First-principles data

r2SCAN+rVV10 predicts that monoclinic Ca₂PbBr₆ (#12) has an electron band mass of 0.96 mₑ.

DFT (r2SCAN) gives monoclinic Cu₃POSe₃ (#8) an electron band mass of 0.26 mₑ.

r2SCAN+rVV10 gives monoclinic Be₂I₃Cl (#8) an electron band mass of 0.90 mₑ.

r2SCAN+rVV10 gives triclinic C₁₃H₁₈Cl₂FeN₄O (#1) an electron band mass of 39.00 mₑ.

DFT (r2SCAN) gives orthorhombic Cu₃TaS₄ (#31) an electron band mass of 1.90 mₑ.

r2SCAN+rVV10 predicts that orthorhombic BaSmCuSe₂S (#63) has an electron band mass of 0.53 mₑ.

r2SCAN+U gives K3ZnNi2F9 (P4/mmm) an electron band mass of 4.60 mₑ.

DFT (r2SCAN) predicts that trigonal SrSnIrO₆ (#163) has an electron band mass of 2.10 mₑ.

r2SCAN+rVV10 gives CsCuBr2Cl (I4/mmm) an electron band mass of 0.23 mₑ.

DFT (r2SCAN) predicts that monoclinic CsReO₂Cl₄ (#14) has an electron band mass of 27.00 mₑ.

r2SCAN+rVV10 predicts that monoclinic K₂LaYS₄ (#10) has an electron band mass of 0.67 mₑ.

r2SCAN+rVV10 gives triclinic C₂₂H₂₀N₄O₆ (#2) an electron band mass of 3.30 mₑ.